formula	case	theory	remark	result
(101) surface of α-cristobalite SiO₂ with 4.9 fluorine atoms per square nanometer	etch step (*O)2SiF2 + FNO(g) → (*O)SiF3 + *ONO (FNO breaking the Si-O back bond; once the site has reacted with 1 HF), in-plane cell area of 1.63 nm²	HSE06-D3(BJ)//r2SCAN+rVV10	not checked against measurements	E_ads = E(surface + reactant) − E(surface) − E(reactant) -0.13 eV; reaction energy ΔE_r (product relative to isolated reactants) -0.06 eV; reaction energy E_rxn of product formation at the best site located, referenced to infinitely separated reactants -0.20 eV
Si(111), with one H on each top Si atom	etch step (*Si)3SiH + H2O(g) → (*Si)2SiH(OH) + *SiH (H2O breaking the Si-Si back bond), 1.15 nm² cell	ωB97M-V//r2SCAN+rVV10	not checked against measurements	E_ads of the reactant prior to reaction (more negative = stronger binding) -0.12 eV; ΔE from the separated reactants to the product 0.05 eV
clean Si₀.₇₅Ge₀.₂₅(001)-(2×1) strained to Si (−1.0%)	reaction Si2H6(g) → Si2H5* + H* (dissociative adsorption) at the two atoms of one dimer (bare Ge and bare Ge), surface supercell of 2.36 nm²	rev-vdW-DF2//r2SCAN+rVV10	not checked against measurements; one random arrangement of the alloy	adsorption energy before reaction, E(adsorbed) − E(separated) -0.50 eV; ΔE_rxn from the separated reactants to the product -1.54 eV
hydrogen-passivated silicon (001) surface with 2×1 periodicity	reaction SiHCl(g) + H* → SiH2Cl* (insertion in a surface bond) at a surface Ge atom next to Ge, surface supercell of 2.36 nm²	RPBE//r2SCAN+rVV10	not checked against measurements	adsorption energy before reaction, E(adsorbed) − E(separated) -0.27 eV; ΔE_rxn from the separated reactants to the product -1.93 eV